Simulation summary

Compound, Space group, Case, Method, Remark, Result
melt-quenched amorphous InGaZnO4 (quench rate 270 K/ps), -, "O atom (neighbours Ga at 1.83 Å (which has 4 O), In at 2.10 Å (4 O), In at 2.19 Å (4 O); 2.53 Å from the defect) at interstitial H (charge -1; as H on metal; nearest metals Ga at 1.7 Å, In at 2.0 Å, In at 2.7 Å, Ga at 3.1 Å and Ga at 3.1 Å)", LAK ΔSCF on r²SCAN geometries, "not checked against measurements; a learned potential made the glass; usually not the lowest form at this charge; without the cell's charged background, about 0.2 eV higher per unit of positive charge", O 1s core-level shift (CLS) from the mean O binding energy in the pristine film 0.05 eV
amorphous In-Ga-Zn-O (In:Ga:Zn = 1:1:2), -, "O atom (neighbours Ga at 1.91 Å (which has 4 O), Zn at 2.01 Å (4 O), Zn at 2.06 Å (3 O), In at 2.19 Å (4 O); 2.62 Å from the defect) at an O vacancy holding one H (charge +1; as H on metal; the missing O was bonded to 2 In and 2 Zn; nearest metals Zn at 1.8 Å, In at 2.1 Å, In at 2.3 Å, Zn at 2.5 Å and In at 3.1 Å)", LAK ΔSCF on r²SCAN geometries, "not checked against measurements; a learned potential made the glass; without the cell's charged background, about 0.2 eV higher per unit of positive charge", O 1s core-level shift (CLS) from the mean O binding energy in the pristine film 0.76 eV
α-quartz SiO2, -, "C_O–Na_i center, charge -1, atom: O with 1 Si at 1.55 Å and 1 Na at 2.17 Å, 1.8 Å from the defect", HSE06 ΔSCF on r²SCAN geometries, such values missed their lab check, O 1s binding energy shift with respect to the pristine bulk -4.36 eV
(001)-oriented monoclinic HfO2 on amorphous SiO2, -, O atom (bonded to 4 Hf at 2.07 to 2.79 Å; 1.9 Å from the defect's centre; 2.2 Å into the monoclinic HfO2 from the interface) at an O vacancy (charge +2; 1.5 Å into the monoclinic HfO2 from the interface) in a stack, r²SCAN ΔSCF on HSE06 geometries, atoms' shifts narrowly missed their lab check; one small model of the interface, O 1s core-level shift relative to the mean binding energy inside the defect-free monoclinic HfO2 1.24 eV
amorphous SiO2 on an amorphous InGaZnO4 substrate, -, "O atom (bonded to 1 Si at 1.63 Å, 1 Ga at 1.95 Å and 1 Zn at 1.98 Å; 0.2 Å into the amorphous InGaZnO4 from the interface) in a stack", PBEsol ΔSCF on HSE06 geometries, atoms' shifts narrowly missed their lab check; one small model of the interface, O 1s chemical shift from the average binding energy in the bulk-like region of the amorphous InGaZnO4 0.48 eV; initial-state O 1s CLS (vs. a-InGaZnO4 interior average) -0.38 eV; O 1s binding-energy shift due to final-state effects (reference: average line inside the amorphous InGaZnO4 film) 0.86 eV
SiO2 on Si(001) (model 2), -, O atom (bonded to 2 Si at 1.64 to 1.66 Å with an angle of 137°; 2.9 Å from the defect's centre; 1.2 Å into the amorphous SiO2 from the interface) at a regular Si-Si bond with added NH (charge 0; 1.4 Å into the Si from the interface) in a stack, r²SCAN ΔSCF on HSE06 geometries, atoms' shifts narrowly missed their lab check; one small model of the interface, O 1s BE shift vs. the same atom without the defect 0.13 eV
amorphous In-Ga-Zn-O (In:Ga:Zn = 1:3:6), -, "O atom (neighbours Ga at 1.81 Å (which has 4 O), Zn at 2.03 Å (5 O), Zn at 2.03 Å (5 O), In at 2.49 Å (6 O)), quenched, defect-free, sample ID 4", LAK ΔSCF on r²SCAN geometries, not checked against measurements; a learned potential made the glass, O 1s core-level shift (CLS) from the mean O binding energy in the pristine film -0.27 eV
amorphous In-Zn-O with In:Zn = 2:1, -, "O atom (neighbours In at 2.05 Å (which has 4 O), In at 2.07 Å (4 O), In at 2.14 Å (6 O); 2.45 Å from the defect) at an O vacancy holding one H (charge +1; as H on metal; the missing O was bonded to 2 In and 2 Zn; nearest metals In at 2.1 Å, Zn at 2.2 Å, Zn at 2.6 Å, In at 2.6 Å and Zn at 3.3 Å)", LAK ΔSCF on r²SCAN geometries, "not checked against measurements; a learned potential made the glass; without the cell's charged background, about 0.2 eV higher per unit of positive charge", O 1s core-level shift (CLS) from the mean O binding energy in the pristine film 0.33 eV
amorphous In-Ga-Zn-O (In:Ga:Zn = 3:1:2), -, "O atom (of a hydroxyl; neighbours In at 2.15 Å (which has 6 O), In at 2.17 Å (6 O), Zn at 2.25 Å (5 O); H at 0.970 Å; 0.97 Å from the defect) at interstitial H (charge -1; as a hydroxyl; nearest metals In at 2.6 Å, In at 2.6 Å, Ga at 2.7 Å, Zn at 2.8 Å and In at 3.1 Å)", r²SCAN ΔSCF, "a learned potential made the glass; it may ionize in a larger cell; metals trap two of the electrons, and in HSE06 such forms are almost never as stable as charge +1; without the cell's charged background, about 0.2 eV higher per unit of positive charge", O 1s core-level shift (CLS) from the mean O binding energy in the pristine film 1.52 eV
amorphous HfO2 between TiN(001) electrodes with 5.2 more O per nm², -, O atom (bonded to 2 Hf at 2.05 to 2.07 Å and 1 Ti at 2.13 Å; 2.4 Å from the defect's centre; 2.1 Å into the amorphous HfO2 from the electrode's outer plane) at interstitial O (1.5 Å into the amorphous HfO2 from the electrode's outer plane) in a stack, LAK ΔSCF on r²SCAN geometries, "atoms' shifts narrowly missed their lab check; one small model of the interface; the stack has a lower, rebuilt form; includes a wider rearrangement of the stack; atoms move off their sites", O 1s BE shift vs. the same atom without the defect -0.55 eV
am-In2O3, -, "O atom (neighbours In at 2.08 Å (which has 5 O), In at 2.18 Å (6 O), In at 2.20 Å (5 O)), quenched, defect-free, sample ID 1", LAK ΔSCF on r²SCAN geometries, not checked against measurements; a learned potential made the glass, O 1s core-level shift (CLS) from the mean O binding energy in the pristine film -0.02 eV
Si0.5Ge0.5(100)-(2×1):H with one H per dimer atom, -, "O atom (bonded to 2 Si of the surface) of adsorbed atomic O, 0.82 nm⁻² coverage", PBEsol ΔSCF on r²SCAN+rVV10 geometries, not checked against measurements; one random arrangement of the alloy; a bond of the surface opens, O 1s BE shift from O with 2 bonded H neighbors in H2O vapor -4.01 eV
amorphous In-Ga-Zn-O (In:Ga:Zn = 4:2:3), -, "O atom (neighbours Zn at 2.01 Å (which has 5 O), In at 2.11 Å (5 O), In at 2.12 Å (5 O), Ga at 2.15 Å (5 O); 2.77 Å from the defect) at an O vacancy (charge +2; the missing O was bonded to 2 In and 1 Ga; nearest metals In at 2.3 Å, In at 2.3 Å, Ga at 2.4 Å, Zn at 2.6 Å and Zn at 3.4 Å)", r²SCAN ΔSCF, "not checked against measurements; a learned potential made the glass; without the cell's charged background, about 0.2 eV higher per unit of positive charge", O 1s core-level shift (CLS) from the mean O binding energy in the pristine film 0.27 eV
HfO2/SiO2 on Si(001), -, O atom (bonded to 1 Si at 1.64 Å and 1 As at 1.83 Å with an angle of 147°; bonded to the added As; at the Si/SiO2 interface at the channel's upper face) at a Si dangling bond (backed by two Si and one O) with As in place of the Si (charge 0; 0.5 Å into the Si from the Si/SiO2 interface at the channel's upper face) in a stack, PBEsol ΔSCF on HSE06 geometries, atoms' shifts narrowly missed their lab check; one small model of the interface, O 1s BE shift vs. the mean BE inside defect-free a-SiO2 on the channel's top surface -1.49 eV; initial-state part of the O 1s shift (relative to the mean line inside the amorphous SiO2 on the channel's upper face without the defect) -0.03 eV; final-state (screening) part of the O 1s shift (relative to the mean line inside the amorphous SiO2 on the channel's upper face without the defect) -1.46 eV
amorphous In-Ga-Zn-O (In:Ga:Zn = 5:1:3), -, "O atom (of a hydroxyl; neighbours Zn at 2.03 Å (which has 4 O), In at 2.36 Å (6 O), In at 2.39 Å (6 O); H at 0.969 Å; 0.97 Å from the defect) at interstitial H (charge +1; as a hydroxyl; nearest metals Zn at 2.4 Å, In at 2.7 Å, Ga at 2.8 Å, In at 2.8 Å and Zn at 3.0 Å)", HSE06 ΔSCF on r²SCAN geometries, "a learned potential made the glass; without the cell's charged background, about 0.2 eV higher per unit of positive charge", O 1s core-level shift (CLS) from the mean O binding energy in the pristine film 1.71 eV
amorphous In-Zn-O with In:Zn = 1:2, -, "O atom (neighbours In at 2.06 Å (which has 5 O), In at 2.08 Å (4 O), In at 2.09 Å (5 O)), quenched, defect-free, sample ID 2", HSE06 ΔSCF on r²SCAN geometries, not checked against measurements; a learned potential made the glass, O 1s core-level shift (CLS) from the mean O binding energy in the pristine film 0.22 eV
amorphous In-Ga-Zn oxide (In:Ga:Zn = 1:3:2), -, "O atom (neighbours Ga at 1.83 Å (which has 4 O), Ga at 1.87 Å (5 O), Ga at 1.96 Å (5 O)), defect-free, quenched sample 1", LAK ΔSCF on r²SCAN geometries, not checked against measurements; a learned potential made the glass, O 1s core-level shift (CLS) from the mean O binding energy in the pristine film -0.08 eV
Al2O3-on-GaN heterostructure with (0001) substrate orientation, -, O atom (bonded to 2 Al at 1.81 to 1.90 Å and 1 Ga at 1.87 Å; 2.7 Å from the defect's centre; 0.8 Å into the amorphous Al2O3 from the interface at the Ga face (0001) of GaN) at an O vacancy (charge 0; 0.8 Å into the amorphous Al2O3 from the interface at the Ga face (0001) of GaN) in a stack, PBEsol ΔSCF on HSE06 geometries, atoms' shifts narrowly missed their lab check; one small model of the interface; the glass has partly ordered, O 1s BE shift vs. the same atom without the defect 0.11 eV; O 1s initial-state shift referenced to the same atom without the defect 0.26 eV; final-state (screening) contribution to the O 1s binding energy shift relative to the same atom in the defect-free structure -0.15 eV
amorphous HfO2 with 6.7 OH per nm², -, "O atom (bonded to H and O, and to Hf of the surface; donating an H bond to O) of intact adsorbed H2O2, coverage 0.84 per nm²", r²SCAN ΔSCF on r²SCAN+rVV10 geometries, "not checked against measurements; one small patch, and a learned potential made the glass; less sure, as electrons probably drifted into a level that the hole pulls down", O 1s binding energy shift relative to the O atom bonded to H and O in gas-phase H2O2 -2.64 eV; final-state (screening) part of the O 1s shift (relative to O bonded to H and O in gaseous H2O2) -2.41 eV
beta-Ga2O3, C2/m, "Zn_Ga–H_i center, charge 0, on the Ga site with 4 O at 1.84 to 1.87 Å, atom: O with 1 H at 1.03 Å, 2 Ga at 1.90 to 2.03 Å and 1 Zn at 2.05 Å, 1.0 Å from the defect", r²SCAN ΔSCF, such values missed their lab check, "O 1s XPS chemical shift vs. the equivalent site in the defect-free crystal 1.36 eV; O 1s binding energy minus its site-averaged value in the defect-free lattice 1.48 eV; initial-state component of the oxygen 1s XPS chemical shift, referenced to the same crystallographic site in the defect-free host 1.13 eV; core-hole screening component of the oxygen 1s XPS chemical shift vs. the same crystallographic site in the defect-free crystal 0.23 eV"
pristine tantalum (110) substrate, -, "O atom (in OH; bonded to H, and to 3 Ta of the surface) of reacted H2O (split into OH (on Ta) and H (on Ta)), 0.81 nm⁻² coverage", RPBE ΔSCF on r²SCAN+rVV10 geometries, not checked against measurements; other products may be lower, "oxygen 1s core-electron binding energy shift (ΔCEBE) from O bonded to 2 H in gaseous H2O, after addition of the work function of the surface without adsorbate -2.53 eV"
amorphous Al2O3 on an amorphous InGa3Zn2O8 substrate, -, "O atom (bonded to 1 Al at 1.75 Å, 1 Ga at 1.85 Å and 1 Zn at 1.97 Å; 3.9 Å from the defect's centre; 0.2 Å into the amorphous InGa3Zn2O8 from the interface) at an O vacancy with added 2 H (charge +2; 0.9 Å into the amorphous InGa3Zn2O8 from the interface) in a stack", r²SCAN ΔSCF on HSE06 geometries, atoms' shifts narrowly missed their lab check; one small model of the interface; includes a wider rearrangement of the stack, oxygen 1s binding energy minus its average over the interior of the amorphous InGa3Zn2O8 lacking the defect -0.15 eV
amorphous In-Ga-Zn-O (In:Ga:Zn = 1:2:1), -, "O atom (neighbours Ga at 1.83 Å (which has 3 O), Ga at 1.90 Å (4 O), Zn at 2.04 Å (4 O); 2.46 Å from the defect) at an O vacancy holding two H (charge 0; as two H on metals; the missing O was bonded to 1 In, 2 Ga and 1 Zn; nearest metals Ga at 1.8 Å, Ga at 2.1 Å, In at 2.1 Å, Zn at 2.6 Å and Zn at 3.6 Å)", LAK ΔSCF on r²SCAN geometries, not checked against measurements; a learned potential made the glass, O 1s core-level shift (CLS) from the mean O binding energy in the pristine film -0.45 eV
bare (110) face of GaAs, -, "O atom (bonded to C, and to Ga of the surface; accepting an H bond from O) of intact adsorbed acetylacetone (enol), 0.74 nm⁻² coverage", HSE06 ΔSCF on r²SCAN+rVV10 geometries, "not checked against measurements; less sure, as electrons probably drifted into a level that the hole pulls down", O 1s core-level shift vs. C-bonded O in gaseous Hacac 0.28 eV